DFT results

Compound, System, Functional, Result
ordered Mo0.75W0.25S2, "2D sheet, biaxially strained in plane by +1.6%", DFT-PBE, mean nearest-neighbour distance 2.423 angstrom; vertical height h between the lowest and highest atoms 3.096 angstrom; min. Mo–1NN distance 2.421 angstrom; maximum distance from Mo to its first-shell neighbors 2.429 angstrom
InSbSeTe2, 2D sheet, DFT-PBE, mean nearest-neighbour distance 2.949 angstrom; vertical height h between the lowest and highest atoms 6.829 angstrom; unit-cell edge length a 4.226 angstrom; average of the 6 shortest interatomic distances from the In site 2.949 angstrom
marcasite-type osmium diphosphide, "under uniaxial strain of +1.6% in the [010] direction, other dimensions fixed", DFT-PBE, mean nearest-neighbour distance 2.311 angstrom; min. Os–1NN distance 2.390 angstrom; maximum distance from Os to its first-shell neighbors 2.404 angstrom
L21 FeRu2Si, at the lattice parameters of Ru2GeSi, DFT-PBE, mean nearest-neighbour distance 2.588 angstrom; average of the 8 shortest interatomic distances from the Fe site 2.588 angstrom